We ran DFT-HSE06 on As2 La3 P1 (No. 164) (remark: doubtful: the gap is so narrow that the bands may be crossed or inverted) and found that its calculated band gap is 0.0 eV.